* C<sub>2</sub>N<sub>6</sub>Si<sub>3</sub> in R-3c, no. 167: HSE net moment 0.0 μB per atom
* LuS2 in P21/c: vdW-DF3-opt2 net moment 0.0 μB per atom
* As<sub>8</sub>Mo<sub>3</sub>Te<sub>8</sub>W in P3m1, no. 156: vdW-DF3-opt2 net moment 0.0 μB per atom
* beta-B<sub>2</sub>O<sub>3</sub> in Cmc2<sub>1</sub>, no. 36: r²SCAN net moment 0.0 μB per atom
* Al<sub>4</sub>As<sub>4</sub>CdS in R3m, no. 160: r²SCAN net moment 0.0 μB per atom
* ThWO5 in P-1: r2SCANh net moment 0.0 μB per atom
* CuGe<sub>2</sub>O<sub>5</sub> in Pmma, no. 51: r²SCAN net moment 0.0 μB per atom
* AlBiLaO<sub>4</sub>Sr<sub>2</sub> in P4/nmm, no. 129: r²SCAN net moment 0.0 μB per atom
* Fe4B6O13 in I-42m: r2SCAN+U net moment 0.0 μB per atom
* AgGe2P3 in Imm2: r2SCAN+rVV10 net moment 0.0 μB per atom
* BF<sub>3</sub> in Cmc2<sub>1</sub>, no. 36: r2SCAN+rVV10 net moment 0.0 μB per atom
* BeLi<sub>2</sub>SnTe<sub>4</sub> in Pm, no. 6: r2SCAN+rVV10 net moment 0.0 μB per atom
* AlMnSi in Fdd2, no. 43: r2SCAN+rVV10 net moment 0.0 μB per atom
* LaNaO<sub>6</sub>TaV in Pc, no. 7: r2SCAN+U net moment 0.0 μB per atom
* Bi<sub>2</sub>IPTe in R3m, no. 160: rev-vdW-DF2 net moment 0.0 μB per atom
* InTe<sub>4</sub>Zr<sub>2</sub> in P2/m, no. 10: r2SCAN+rVV10 net moment 0.0 μB per atom